{"compound": "gas-phase reaction MoCl5 + Si(OH)(OSiH3)3 → Mo(OSi(OSiH3)3)Cl4 + HCl", "system": "second reactant: a molecular model of a lone silanol; surface modeled: silica", "method": "ωB97X-D3(BJ)", "reaction entropy at 298 K and 1 bar [J/(mol K)]": -65.9, "zero-point contribution to the reaction enthalpy [kJ/mol]": -7.3}
{"compound": "gas-phase silylation Mo(CH2CHCH2)Cp(CO)2 + SiH4 → Mo(CH2CHCH2)(SiH3)(CO)2 + CpH", "method": "ωB97X-D3(BJ) (ωB97X-V for some structures)", "reaction entropy at 298 K and 1 bar [J/(mol K)]": 55.0, "zero-point contribution to the reaction enthalpy [kJ/mol]": -0.9}
{"compound": "the gas-phase oxidative addition Ir(hfac)(CO) + H2 → IrH2(hfac)(CO)", "system": "hfac: hexafluoroacetylacetonate", "method": "ωB97X-D3(BJ)", "reaction entropy at 298 K and 1 bar [J/(mol K)]": -118.6, "zero-point contribution to the reaction enthalpy [kJ/mol]": 17.9}
{"compound": "gas-phase ligand-exchange reaction Ta(CH₃)₃Cl₂ + Al(CH₃)₃ → Ta(CH₃)₄Cl + Al(CH₃)₂Cl", "method": "ωB97X-D3(BJ)", "reaction entropy at 298 K and 1 bar [J/(mol K)]": 20.7, "zero-point contribution to the reaction enthalpy [kJ/mol]": -0.6}
{"compound": "the gas-phase abstraction Ni(dmap)2 + H → Ni(CH3N(CH3)CH2C(CH3)O)(dmap) + H2", "system": "dmap: 1-dimethylamino-2-propoxide", "method": "ωB97X-D3(BJ)", "reaction entropy at 298 K and 1 bar [J/(mol K)]": 62.6, "zero-point contribution to the reaction enthalpy [kJ/mol]": -15.3}
{"compound": "the gas-phase abstraction Ir(EtCp)(cod) + H → Ir(cyclo[C(CHCH3)CHCHCHCH])(cod) + H2", "system": "cod: 1,5-cyclooctadiene", "method": "ωB97X-D3(BJ)", "reaction entropy at 298 K and 1 bar [J/(mol K)]": 28.0, "zero-point contribution to the reaction enthalpy [kJ/mol]": -11.4}
{"compound": "the gas-phase protolysis Ru(dmpd)2 + HCl → Ru(dmpd)Cl + Hdmpd", "system": "Hdmpd: 2,4-dimethyl-1,3-pentadiene, dmpd: 2,4-dimethylpentadienyl", "method": "ωB97X-D3(BJ)", "reaction entropy at 298 K and 1 bar [J/(mol K)]": 100.6, "zero-point contribution to the reaction enthalpy [kJ/mol]": 4.3}
{"compound": "gas-phase ligand-exchange reaction TaF₅ + TiCl₄ → TaClF₄ + TiCl₃F", "method": "ωB97X-D3(BJ)", "reaction entropy at 298 K and 1 bar [J/(mol K)]": 19.9, "zero-point contribution to the reaction enthalpy [kJ/mol]": 0.2}
{"compound": "gas-phase reaction NH3 + cyclo[NHSiH2NHSiH2] → NH2SiH2NHSiH2NH2", "system": "second reactant: a molecular model of a silazane ring of two Si; surface modeled: silicon nitride", "method": "ωB97X-D3(BJ)", "remark": "a structure keeps a stray imaginary mode", "reaction entropy at 298 K and 1 bar [J/(mol K)]": -111.2, "zero-point contribution to the reaction enthalpy [kJ/mol]": 6.9}
{"compound": "gas-phase ligand-exchange pathway from Co(tmeda)Cl₂ + AlH₃ to CoH(tmeda)Cl + AlH₂Cl", "system": "tmeda: tetramethylethylenediamine", "method": "ωB97X-D3(BJ)", "reaction entropy at 298 K and 1 bar [J/(mol K)]": 24.6, "zero-point contribution to the reaction enthalpy [kJ/mol]": 0.5}
{"compound": "the gas-phase reaction MoOF4 + Si(NH2)4 → Mo(NHSi(NH2)3)(OH)F4", "system": "second reactant: a molecular model of an amino group; surface modeled: silicon nitride", "method": "ωB97X-D3(BJ) (ωB97X-V for some structures)", "remark": "a species has a lower, rearranged form", "reaction entropy at 298 K and 1 bar [J/(mol K)]": -163.8, "zero-point contribution to the reaction enthalpy [kJ/mol]": 1.7}
{"compound": "the gas-phase oxidative addition Pt(PF3)3 + HCl → PtHCl(PF3)3", "method": "ωB97X-D3(BJ)", "remark": "the path may end in a higher isomer of the product", "reaction entropy at 298 K and 1 bar [J/(mol K)]": -151.2, "zero-point contribution to the reaction enthalpy [kJ/mol]": 9.6}
{"compound": "silylation channel of the gas-phase SnCl₄ + SiH₂Cl₂ reaction leading to Sn(SiHCl₂)Cl₃ + HCl", "method": "ωB97X-D3(BJ)", "reaction entropy at 298 K and 1 bar [J/(mol K)]": 1.2, "zero-point contribution to the reaction enthalpy [kJ/mol]": -5.6}
{"compound": "the gas-phase oxidative addition Mo(CH2CHCH2)Cp(CO) + HCl → MoH(CH2CHCH2)CpCl(CO)", "method": "ωB97X-D3(BJ)", "remark": "a species has a lower, rearranged form", "reaction entropy at 298 K and 1 bar [J/(mol K)]": -154.4, "zero-point contribution to the reaction enthalpy [kJ/mol]": 13.3}
{"compound": "the gas-phase oxidative addition Ru(dmbd)(CO)2 + SiH2Cl2 → Ru(SiH2Cl)(dmbd)Cl(CO)2", "system": "dmbd: 2,3-dimethylbutadiene", "method": "ωB97X-D3(BJ)", "reaction entropy at 298 K and 1 bar [J/(mol K)]": -183.5, "zero-point contribution to the reaction enthalpy [kJ/mol]": 6.1}
{"compound": "the gas-phase abstraction Ni(EtCp)2 + H → Ni(cyclo[C(CHCH3)CHCHCHCH])(EtCp) + H2", "method": "ωB97X-D3(BJ)", "reaction entropy at 298 K and 1 bar [J/(mol K)]": 8.1, "zero-point contribution to the reaction enthalpy [kJ/mol]": -4.6}
{"compound": "gas-phase ligand-exchange reaction SiHCl₃ + BCl₃ → SiCl₄ + BHCl₂", "method": "ωB97X-D3(BJ)", "reaction entropy at 298 K and 1 bar [J/(mol K)]": -4.5, "zero-point contribution to the reaction enthalpy [kJ/mol]": 0.8}
{"compound": "gas-phase protolysis Nb((CH3)3CN)(N(CH3)2)3 + HCl → Nb((CH3)3CN)(N(CH3)2)2Cl + HN(CH3)2", "method": "ωB97X-D3(BJ)", "reaction entropy at 298 K and 1 bar [J/(mol K)]": 33.6, "zero-point contribution to the reaction enthalpy [kJ/mol]": 15.3}
{"compound": "the gas-phase silylation WBr5 + Si2H6 → W(SiH3)Br4 + SiH3Br", "method": "ωB97X-D3(BJ)", "reaction entropy at 298 K and 1 bar [J/(mol K)]": 8.1, "zero-point contribution to the reaction enthalpy [kJ/mol]": 3.5}
{"compound": "gas-phase ligand-exchange reaction Rh(CH₂CHCH₂)(CO)₂ + Si₂H₆ → RhH(CO)₂ + CH₂CHCH₂SiH₂SiH₃", "method": "ωB97X-D3(BJ)", "reaction entropy at 298 K and 1 bar [J/(mol K)]": 46.6, "zero-point contribution to the reaction enthalpy [kJ/mol]": -3.2}
{"compound": "the gas-phase reaction MoOF4 + cyclo[NHSiH2NHSiH2] → MoO(cyclo[NSiH2NHSiH2])F3 + HF", "system": "second reactant: a molecular model of a silazane ring of two Si; surface modeled: silicon nitride", "method": "ωB97X-D3(BJ)", "remark": "a structure keeps a stray imaginary mode", "reaction entropy at 298 K and 1 bar [J/(mol K)]": -12.3, "zero-point contribution to the reaction enthalpy [kJ/mol]": -6.3}
{"compound": "the gas-phase addition WOCl4 + HCl → W(OH)Cl5", "method": "ωB97X-D3(BJ)", "reaction entropy at 298 K and 1 bar [J/(mol K)]": -131.4, "zero-point contribution to the reaction enthalpy [kJ/mol]": 11.3}
{"compound": "conversion of CuCl(g) and SiCl₃(g) into Cu(g) and SiCl₄(g) via abstraction", "method": "ωB97X-D3(BJ)", "reaction entropy at 298 K and 1 bar [J/(mol K)]": -59.8, "zero-point contribution to the reaction enthalpy [kJ/mol]": 3.8}
{"compound": "gas-phase ligand exchange Ni(CH2CHCH2)Cp + SiH2Cl2 → NiCpCl + SiH2ClCH2CHCH2", "method": "ωB97X-D3(BJ)", "reaction entropy at 298 K and 1 bar [J/(mol K)]": 34.6, "zero-point contribution to the reaction enthalpy [kJ/mol]": -2.8}
{"compound": "gas-phase abstraction Pt(CH3)2(cod) + CH3 → Pt(CH2)(CH3)(cod) + CH4", "system": "cod: 1,5-cyclooctadiene", "method": "ωB97X-D3(BJ)", "reaction entropy at 298 K and 1 bar [J/(mol K)]": -1.6, "zero-point contribution to the reaction enthalpy [kJ/mol]": 5.3}
{"compound": "WCl₆ + N₂H₄ → W(NH₂NH)Cl₅ + HCl (gas-phase protonolysis)", "method": "ωB97X-D3(BJ)", "reaction entropy at 298 K and 1 bar [J/(mol K)]": -8.4, "zero-point contribution to the reaction enthalpy [kJ/mol]": -7.9}
{"compound": "gas-phase abstraction Ru(C2H5)Cp(CO)2 + CH3 → Ru(C2H4)Cp(CO)2 + CH4", "method": "ωB97X-D3(BJ)", "reaction entropy at 298 K and 1 bar [J/(mol K)]": 3.5, "zero-point contribution to the reaction enthalpy [kJ/mol]": 0.8}
{"compound": "AlCl₃ + HI → AlCl₂I + HCl (gas-phase protonolysis)", "method": "ωB97X-D3(BJ)", "reaction entropy at 298 K and 1 bar [J/(mol K)]": 8.2, "zero-point contribution to the reaction enthalpy [kJ/mol]": 2.0}
{"compound": "silylation channel of the gas-phase RuCl₂(CO)₃ + Si₂H₆ reaction leading to Ru(SiH₃)Cl(CO)₃ + SiH₃Cl", "method": "ωB97X-D3(BJ)", "reaction entropy at 298 K and 1 bar [J/(mol K)]": 1.0, "zero-point contribution to the reaction enthalpy [kJ/mol]": 3.4}
{"compound": "gas-phase oxidative addition of SiH₂Cl₂ to CuI to form CuH(SiHCl₂)I", "method": "ωB97X-D3(BJ)", "remark": "a species has a lower, rearranged form; a species is a high-lying triplet, not what would really form", "reaction entropy at 298 K and 1 bar [J/(mol K)]": -111.1, "zero-point contribution to the reaction enthalpy [kJ/mol]": -8.0}
{"compound": "gas-phase reaction WCl5 + Si(OH)(CH3)(OSiH3)2 → W(OSi(CH3)(OSiH3)2)Cl4 + HCl", "system": "second reactant: a molecular model of a silanol beside a methyl; surface modeled: a low-k organosilicate", "method": "ωB97X-D3(BJ)", "reaction entropy at 298 K and 1 bar [J/(mol K)]": -55.7, "zero-point contribution to the reaction enthalpy [kJ/mol]": -6.5}
{"compound": "gas-phase oxidative addition of SiH₂Cl₂ to Ni(PF₃)₃ to form NiH(SiHCl₂)(PF₃)₃", "method": "ωB97X-D3(BJ)", "remark": "the bond is only partly broken in the product", "reaction entropy at 298 K and 1 bar [J/(mol K)]": -175.6, "zero-point contribution to the reaction enthalpy [kJ/mol]": 5.2}